Computed values

Formula; Case; Functional; Remark; Infrared intensity (per cell, field normal to the surface) [km/mol]
Q³ α-cristobalite SiO2(101) surface (4.9 SiOH nm⁻²); band of the bend of OH bonded to Al and Si (one mode per cell) at the reacting site after the step O-SiMe3* + AlCl3 → O-AlCl2* + SiMe3Cl (earlier: SiMe3(NMe2) binds at O-H and loses NMe2 as HNMe2), computational cell 1.6 nm² in area; r2SCAN+rVV10; "not checked against measurements; the product may have lower forms"; 90